DFT results

According to r²SCAN+rVV10, Sr₃Ga₄O₉ (P-1) has a shear modulus of 32 GPa and a Young's modulus of 84 GPa.